Computed values

[DFT-HSE06] (112̄0) trigonal InAlBP₃ surface (No. 156), 5.6 Å thin film: calculated smallest direct gap = 1.201 eV
[r2SCAN+D3(BJ)] N2S3Cl2 (P21): calculated smallest direct gap = 2.010 eV
[HSE12] In2PAs (Cm): calculated smallest direct gap = 1.090 eV
[optPBE-vdW] monoclinic BaV₂O₆ (barium vanadium oxide) (No. 14): calculated smallest direct gap = 2.231 eV
[DFT-HSE06] (110) pyrite PdN₂ surface, 3.4 Å thin film: calculated smallest direct gap = 1.406 eV
[SOGGA] wolframite-type GaTaO₄: calculated smallest direct gap = 3.687 eV
[HISS+SOC] InBiSe2 (R-3m), (10-10) surface, 11.0 Å film: calculated smallest direct gap = 0.259 eV
[DFT (LDA)] orthorhombic Y₂ScN₃ (yttrium scandium nitride) (No. 71) (remark: doubtful: the gap is so narrow that the bands may be crossed or inverted): calculated smallest direct gap = 0.440 eV
[rVV10] rhombohedral Sb₂STe₂ (No. 166), atomically thin sheet, thickness of 2 layers: calculated smallest direct gap = 0.534 eV
[HSEsol] MoSSe (Pmma), sheet, 1 layer: calculated smallest direct gap = 2.113 eV
[r2SCAN+rVV10] rhombohedral SnZrO₃ (tin zirconium oxide) (No. 148), atomically thin sheet, thickness of 3 layers: calculated smallest direct gap = 3.308 eV
[MS1] Y2ScIn3Se6 (C2/m): calculated smallest direct gap = 1.195 eV
[HSE06+D3] monoclinic BiIn₂Sb₃Te₉ (No. 8), atomically thin sheet, thickness of 2 layers: calculated smallest direct gap = 0.442 eV
[DFT-PBEsol] (101̄0) trigonal ordered Sn₀.₂₅Si₀.₂₅Ge₀.₅ surface (No. 164), film thickness: 3.6 Å, termination: H: calculated smallest direct gap = 1.154 eV
[DFT-r2SCAN] MgHgS2 (Pmc21), (010) surface, 21.0 Å film: calculated smallest direct gap = 1.735 eV
[DFT-r2SCAN] In₄NP₃, (112̄0)-oriented film, thickness ~10 Å, As replacing the outermost P atoms: calculated smallest direct gap = 0.885 eV